Simulation summary

HSE gives a •C≡Si3 center with F added close to the interface of SiO₂ with (112̄0)-oriented 4H-SiC (0.9 Å on the 4H-SiC side of interface 2) (remark: one site in one model; a lower structure may be missing; the passivant doesn't stay bonded at the defect; the defect moves or rebonds away from this site; its depth differs with its charge; this method missed its lab check) a transition level above valence band of 4H-SiC (0/-1) of 1.86 eV.